[r²SCAN+rVV10] pristine Ru(0001), Hf atom (in C10H10ClHf; bonded to 10 C and Cl, and to 3 Ru of the surface) of reacted HfCp2Cl2 (split into C10H10ClHf (on Ru) and Cl (on Ru)), coverage 0.99 × 10¹⁴ cm⁻² (remark: other products may be lower): smallest bond length d(Hf–C) = 2.50 Å, longest Hf–C bond length = 2.59 Å, r(Hf-Cl) = 2.51 Å, shortest adsorbate–surface Hf–Ru distance = 2.66 Å, length of the longest bond from hafnium to surface ruthenium = 3.53 Å, vertical distance above the highest heavy atom of the adsorbate-free surface = 2.6 Å